Simulation summary

Mn substituting for Al at the (101)[010] symmetric tilt grain boundary in θ-CuAl2, most stable site, one solute atom per 0.92 nm²; r2SCAN (remark: a lower structure of the clean boundary exists); minimum Mn-Cu distance from the solute: 2.67 Å; minimum Mn-Al distance from the solute: 2.84 Å; Hirshfeld spin moment of the Mn solute: 3.90 μB; manganese solute atomic volume from Voronoi analysis: 16.4 Å^3